Simulation summary

With DFT-PBE, we obtain for P$_{4}$Si$_{3}$ (P6$_{3}$/m, no. 176) (2 GPa) a volume of 21.2 Å³/atom.
Calculations on Zn6S5Te (P3m1) with PET-OMat-S (machine-learned potential) yield an elastic constant C44 of 25.44 GPa.
Calculations on β-N$_{4}$Si$_{3}$ with SCAN yield a hole mass (harmonic mean over directions) of 1.017 m_e.
Calculations on ordered Hf$_{0.5}$Zr$_{0.5}$O$_{2}$ (C2/m, no. 12) with DFT-PBEsol yield a mean distance from the Zr site to its 6 nearest neighbours of 2.089 Å.